{"formula": "Bi2Mg4O9", "sg": "P-3c1", "xc": "r²SCAN", "highest polar LO phonon frequency [cm-1]": 651}
{"formula": "calcium copper zinc arsenide Ca3Cu2Zn2As4", "sg": "P-3m1", "xc": "r²SCAN+SOC", "remark": "The undoped crystal's own electrons and holes change the coefficient by 10 μV/K or more up to 10¹⁸ per cm³ at 300 K, up to 10¹⁹ at 600 K and up to 10²⁰ at 900 K, and the second set's often at heavier doping and lower temperature too. Those values hang on the gap, and on giving electrons and holes the same relaxation time. r2SCAN usually makes a gap too narrow. HSE06 gives these bands a gap of 0.61 eV", "intrinsic S at 300 K [uV/K]": -59, "intrinsic S at 600 K [uV/K]": 13, "intrinsic S at 900 K [uV/K]": 27}